Simulation summary

At the HSE06 ΔSCF on r²SCAN+rVV10 geometries level, a C atom (in a molecule with no bond to the surface; bonded to 3 H and C; 1.4 Å below the adsorbate-free surface's top heavy atom) of intact adsorbed acetylacetone (enol) on (101)-oriented α-cristobalite SiO2 with surface concentrations of 2.4 × 10¹⁴ OSi(CH3)3/cm² and 2.4 × 10¹⁴ OH/cm² (adsorbed at a surface density of 0.61 × 10¹⁴ per cm²) (remark: not checked against measurements; one of several forms of this termination; at best metastable, as a reacted form is lower) shows a core-level C 1s binding-energy shift (relative to C bonded to 3 H and C in gaseous Hacac, 1.50 Å from its heavy neighbour) of -1.18 eV.